Sr2Hf(CN2)4 [Pmna] was studied in r²SCAN, where its maximum zone-center phonon frequency without the nonanalytic correction equals 2245 cm^-1, its frequency of the strongest IR mode between 1800 and 2500 cm⁻¹ equals 2106 cm^-1, its fraction of the full-spectrum IR intensity in the strongest line between 1800 and 2500 cm⁻¹ equals 31 %, its integrated intensity of the strongest infrared band in the 1800–2500 cm⁻¹ region equals 7972 km/mol per formula unit and its volume-normalised total infrared band strength in the range 1800–2500 cm⁻¹ equals 82.76 km/mol per Å³. Within r²SCAN, cubic sodium tetraselenophosphate [I-43m, no. 217] is found to have a density of 3.54 g/cm3, an energy above the lowest-energy combination of other phases of -21 meV atom⁻¹ and a cohesive energy Ec of 3.00 eV/atom. Within r²SCAN, MgPtGe [F-43m, no. 216] is found to have a ⟨ε2^inter⟩ (λ = 800–2500 nm) of 21.6, a ⟨σ_abs⟩/V over the 700–1350 nm band for a small sphere in H₂O of 2.4 μm² per μm³ and a ⟨σ_abs⟩/V over the 400–700 nm band for a small sphere in H₂O of 41.5 μm² per μm³. Within r²SCAN, Ruddlesden-Popper SrLa2Al2O7 [I4/mmm, no. 139] is found to have a high-frequency dielectric constant of 4.06, a min. optical phonon freq. of 96 cm^-1 and a top of the phonon spectrum at Γ with the LO–TO correction applied of 807 cm^-1. Li2Pt2H3 [Cmmm, no. 65] was studied in r²SCAN, where its V/N equals 9.1 A^3/atom. NaSrBiI2 [P4/nmm, no. 129] was studied in r2SCAN+rVV10, where its density equals 5.51 g/cm3, its energy above the lowest-energy combination of other phases equals 9 meV atom⁻¹, its cohesive energy Ec equals 3.09 eV/atom and its electronic DOS g(EF) equals 0.10 per eV per atom. Experiment gives BaThF6 (phase not stated) a density of 6.7 g/cm³. Within r²SCAN, BaThF6 [P-6m2, no. 187] is found to have a density of 6.67 g/cm3, an energy above the lowest-energy combination of other phases of 88 meV atom⁻¹ and a cohesive energy Ec of 5.95 eV/atom. Y5AlSn2 [Cmcm, no. 63] was studied in r²SCAN, where its root-mean-square band velocity at EF equals 1.59 10⁵ m/s. Within HSE, molybdenum disulphide (MoS2) [P-6m2, no. 187] is found to have a calculated smallest valence-to-conduction band separation at the same k-point of 2.13 eV. Ti2SnO5 [P21/c, no. 14] was studied in r²SCAN, where its total magnetic moment per atom equals 0.00 μB/atom. Ca3SbH(BH4)2 [P21, no. 4] (without spin polarization) was studied in r²SCAN, where its V/N equals 13.0 A^3/atom. Within r²SCAN, Cs3CaF5 [Immm, no. 71] is found to have a density of 4.28 g/cm3 and a cohesive energy Ec of 4.28 eV/atom.